Calculated properties

According to PBE+D3(BJ), a two-dimensional structure of indium monosulfide (InS) has a lattice constant a of 3.871 Å, a mean distance to the nearest neighbour of 2.535 Å and a height between the outermost atoms of 5.193 Å.

According to rev-vdW-DF2, a two-dimensional structure of GeBiSbTe4 (180°-twisted bilayer with Te directly above non-interfacial Te) has a lattice constant a of 4.278 Å, a mean distance to the nearest neighbour of 3.004 Å, a height between the outermost atoms of 25.41 Å and a spacing of the two layers' centres of 14.18 Å.

According to DFT-r2SCAN, TiMoGe2 (space group P-6m2) has a lattice constant a of 3.041 Å, a lattice constant c of 7.947 Å, a density of 7.543 g/cm³, a mean distance to the nearest neighbour of 2.631 Å and a mean distance from Ge to its 12 nearest neighbours of 2.846 Å.

According to PBE+D3(BJ), HfSSe (space group P3m1) has a lattice constant a of 3.655 Å, a lattice constant c of 5.926 Å, a density of 7.012 g/cm³, a mean distance to the nearest neighbour of 2.579 Å and a mean distance from Se to its 3 nearest neighbours of 2.668 Å.

At the PBE+D3(BJ) level, a two-dimensional structure of InSbSe2Te (bilayer, parallel stacking, Te over Se) shows a lattice constant a of 4.054 Å, a mean distance to the nearest neighbour of 2.843 Å, a height between the outermost atoms of 17.11 Å and a spacing of the two layers' centres of 10.37 Å.

At the PBE+D3(BJ) level, a two-dimensional structure of MoSSe (two stacked monolayers, same orientation, sulfur over hollow sites) shows a lattice constant a of 3.215 Å, a mean distance to the nearest neighbour of 2.446 Å, a height between the outermost atoms of 9.457 Å and a spacing of the two layers' centres of 6.215 Å.

At the DFT-r2SCAN level, NaBiTe2 (space group I41/amd) shows a lattice constant a of 6.313 Å, a lattice constant c of 13.03 Å, a density of 6.230 g/cm³, a mean distance to the nearest neighbour of 3.139 Å and a mean distance from Na to its 6 nearest neighbours of 3.234 Å.

According to PBE+D3(BJ), a sheet of Bi2S3 has a lattice constant a of 3.995 Å, a mean distance to the nearest neighbour of 2.776 Å and a height between the outermost atoms of 6.645 Å.